Simulation summary

1. YCo₆ in No. 136: r2SCAN meta-GGA max. atomic moment 1.88 Bohr magnetons, μ_0M_s 1.23 T, abs(P(E_F)) 34 %, energy by which FM order is favored over the best competing order 167 meV per magnetic atom
2. Co₄Be₃P in No. 1: r2SCAN meta-GGA formation energy -0.21 eV atom⁻¹
3. TmScTeS2 in Imm2: r2SCAN meta-GGA (remark: 4f moments left out) magnetization M 0.00 μ_B/atom
4. La₂CoO₃F₃ in No. 15: r2SCAN meta-GGA formation energy -3.28 eV atom⁻¹
5. Nb4O3 in Pm-3m: DFT (PBE) crystal density 8.16 g/cm3, decomposition energy ΔE_d (compound minus competing phases) 452 meV/atom, E_coh 6.61 eV atom⁻¹, density of states at the Fermi energy 0.51 per eV per atom
6. K₂FeSbSe₄ in No. 2: r²SCAN+rVV10 max. atomic moment 3.41 Bohr magnetons, μ_0M_s 0.00 T
7. K₂Pd₄As₂F in No. 166: r2SCAN meta-GGA atomic volume 20.3 Å³ per atom
8. Rb₃BaI₅ in No. 194: r2SCAN meta-GGA magnetization M 0.00 μ_B/atom
9. KNa₅Bi₂ in No. 160: r²SCAN+rVV10 magnetization M 0.00 μ_B/atom
10. Y₃BiS₆ in No. 12: r²SCAN+rVV10 magnetization M 0.00 μ_B/atom
11. MnCrF7 in Imma: r²SCAN+U atomic volume 12.9 Å³ per atom
12. KCuRu₂O₆ in No. 12: r²SCAN+rVV10 max. atomic moment 0.63 Bohr magnetons, μ_0M_s 0.00 T, abs(P(E_F)) 0.0 %, energy by which FM order is favored over the best competing order -9 meV per magnetic atom
13. Li₂SiAs₂ in No. 122: r2SCAN meta-GGA atomic volume 19.5 Å³ per atom
14. NaAcSe₂ in No. 166: r²SCAN+rVV10 magnetization M 0.00 μ_B/atom
15. lead(II) orthovanadate (Pb₃V₂O₈) in No. 5: DFT (PBE) crystal density 6.65 g/cm3, decomposition energy ΔE_d (compound minus competing phases) -22 meV/atom, E_coh 5.34 eV atom⁻¹
16. Sr₇Co₂O₁₁ in No. 139: r2SCAN meta-GGA crystal density 5.33 g/cm3, decomposition energy ΔE_d (compound minus competing phases) 35 meV/atom, E_coh 5.13 eV atom⁻¹, density of states at the Fermi energy 0.32 per eV per atom
17. Li₂(BF₄)F in No. 111: DFT (PBE) modulus of elasticity in shear 6.7 GPa, tensile modulus 18 GPa
18. TaMnCo₂ in No. 225: r2SCAN meta-GGA magnetization M 1.50 μ_B/atom
19. LiCa₂LuO₄ in No. 42: HSE06 hybrid DFT theoretical E_g^dir 5.75 eV
20. WReO4 in P2/c: r2SCAN meta-GGA magnetization M 0.00 μ_B/atom
21. anhydrous beryllium sulfate (BeSO₄) in No. 9: r2SCAN meta-GGA magnetization M 0.00 μ_B/atom
22. KCuSe in No. 194: HSE06 hybrid DFT theoretical band gap E_g 1.31 eV
23. cobalt manganite (CoMn₂O₄) in No. 8: r²SCAN+rVV10 magnetization M 0.43 μ_B/atom; vs observed: CoMn2O4 (spinel): saturation moment per atom 0.014 μB (4 K)
24. KZnSb in P213: HSE06 hybrid DFT theoretical E_g^dir 1.64 eV